tetragonal MgCd4Te5 in I-4m2
functional: N12-SX
theoretical band gap: 1.81 eV